N vacancy close to the SiO2/GaN interface for the two polar orientations of GaN, 5.9-Å depth in GaN relative to interface 2, (000-1) (N-polar) GaN face adjoining SiO2, bonded to 4 Ga atoms; HSE (remark: one site in one model); smallest Ga-Ga interatomic distance across the vacant site (charge state -1): 2.68 Å